Simulation summary

When the reaction Hf(OiPr)4 → Hf(OiPr)3* + OiPr* (Hf(OiPr)4 = tetraisopropoxohafnium) on bare ruthenium(0001) (1.57 nm² supercell) is calculated with r²SCAN+rVV10 (remark: this method missed its lab check on barriers; the saddle may be that of another motion), the activation barrier (from the adsorbed state) is 0.59 eV and the transition-state energy (relative to the separated reactants) is -2.91 eV.
We ran RPBE//r²SCAN+rVV10 on the reaction CH2* → CH* + H* (decomposition of an adsorbed fragment; the group's H moves to a surface Si atom that is two bonds from its site) bridging the two atoms of one dimer (Si and Si) on otherwise clean 2×1 surface of fully strained Si$_{0.5}$Ge$_{0.5}$(001) on Si, in-plane strain −2.0% (2.36 nm² surface cell) (remark: r2SCAN+rVV10 missed its lab check on barriers; one random arrangement of the alloy) and found that its activation barrier is 2.20 eV and its reverse barrier is 1.72 eV.
We ran r²SCAN+rVV10 on the etch step (*Ge)2(*GeH)GeH + HF(g) → (*Ge)2(*GeH)GeF + H2(g) (HF replacing H) on Ge(100)-(2×1), with one H on each dimer atom (1.28 nm² cell) (remark: this method missed its lab check on barriers) and found that its activation barrier (from the adsorbed state) is 1.44 eV, its transition-state energy (relative to the separated reactants) is 1.20 eV and its reverse barrier (from the adsorbed products) is 1.63 eV.
We ran HSE06-D3(BJ)//r²SCAN+rVV10 on the reaction benzaldehyde → benzaldehyde* (bound by its C and its O) on amorphous Al$_{2}$O$_{3}$ with 7.2 OH per 100 Å² of surface (1.11 nm² supercell) (remark: r2SCAN+rVV10 missed its lab check on barriers; one patch of a glass that a learned potential made; the slab has a lower form) and found that its activation barrier (from the adsorbed state) is 0.93 eV and its transition-state energy (relative to the separated reactants) is -0.28 eV.
When the reaction Mo(MeCp)(CO)2(NO) → Mo(MeCp)(CO)(NO)* + CO (Mo(MeCp)(CO)2(NO) = dicarbonyl(methylcyclopentadienyl)(nitrosyl)molybdenum) on β-Si$_{3}$N$_{4}$(0001) surface terminated with 6.0 OH nm⁻² and 6.0 NH nm⁻² (1.50 nm² supercell) is calculated with r²SCAN+rVV10 (remark: this method missed its lab check on barriers; a lower path may exist; the slab has a lower form), the activation barrier (from the adsorbed state) is 1.64 eV and the transition-state energy (relative to the separated reactants) is 0.82 eV.
When the reaction GeH3(g) + H* → GeH4(g) (abstraction by a radical) at a surface Si atom on H-saturated Si(001)-(2×1) surface (2.36 nm² supercell) is calculated with HSE06-D3(BJ)//r²SCAN+rVV10 (remark: r2SCAN+rVV10 missed its lab check on barriers; a barrierless path may exist), the activation barrier (from the adsorbed state) is 0.10 eV, the transition-state energy (relative to the separated reactants) is -0.25 eV, the reverse barrier (from the adsorbed products) is 0.29 eV and the overall barrier (largest rise from any state to a later one, desorption included) is 0.26 eV.
When the reaction aniline → NHPh* + H* (by N-H scission, opening one of the surface's Si-O bonds) on amorphous SiO$_{2}$ bearing 4.1 fluorine atoms per square nanometer (1.45 nm² supercell) is calculated with optB88-vdW//r²SCAN+rVV10 (remark: r2SCAN+rVV10 missed its lab check on barriers; one patch of a glass that a learned potential made; the slab has a lower form), the activation barrier (from the adsorbed state) is 1.33 eV and the transition-state energy (relative to the separated reactants) is 0.45 eV.
We ran r²SCAN+rVV10 on the reaction SiMe2(NMe2)2 → SiMe2(NMe2)* + NMe2* (SiMe2(NMe2)2 = bis(dimethylamino)dimethylsilane) on bare cobalt(0001) (0.84 nm² supercell) (remark: this method missed its lab check on barriers; crowded by its periodic images) and found that its activation barrier (from the adsorbed state) is 0.87 eV and its transition-state energy (relative to the separated reactants) is -0.56 eV.
We ran r²SCAN+rVV10 on the etch step (*C)3SiH + HCl(g) → (*C)3SiCl + H2(g) (HCl replacing H) on H-terminated 4H-SiC(0001) (one H per surface Si atom) (0.98 nm² surface cell) (remark: this method missed its lab check on barriers; on the hexagonally stacked one of this polytype's two terraces) and found that its activation barrier (from the adsorbed state) is 1.70 eV, its transition-state energy (relative to the separated reactants) is 1.58 eV, its reverse barrier (from the adsorbed products) is 2.59 eV and its overall barrier (largest rise from any state to a later one, desorption included) is 1.70 eV.
When the reaction Mo(C6H6)2 → C12H11Mo* + H* (by C-H scission) on bare Mo(110) (1.12 nm² cell) is calculated with rev-vdW-DF2//r²SCAN+rVV10 (remark: r2SCAN+rVV10 missed its lab check on barriers; crowded by its periodic images; the adsorbed molecule has a nearly broken bond), the activation barrier (from the adsorbed state) is 1.07 eV.
We ran r²SCAN+rVV10 on the reaction Cl* + H* → HCl(g) (recombinative desorption) at neighbouring atoms of two dimers in one row (Si-Cl and Sn-H) on 2×1-reconstructed Si(001), otherwise H-terminated (2.36 nm² surface cell) (remark: this method missed its lab check on barriers; the saddle may be that of another motion) and found that its activation barrier is 2.25 eV, its reverse barrier (from the adsorbed products) is 0.04 eV and its overall barrier (largest rise from any state to a later one, desorption included) is 2.55 eV.
When the reaction N-H* + N-AlMeCl* → (N)2AlCl* + CH4 (later ligand exchange; following N-H* + AlMe2Cl → N-AlMeCl* + CH4; the grafted Al is bonded to one N and one NH2 of the surface) on AlN(10$\bar{1}$0) with adsorbed NH$_{2}$ (one per top Al) and H (one per top N) (0.93 nm² surface cell) is calculated with rev-vdW-DF2//r²SCAN+rVV10 (remark: r2SCAN+rVV10 missed its lab check on barriers; may be largely strain), the activation barrier is 1.59 eV and the reverse barrier (from the adsorbed products) is 1.20 eV.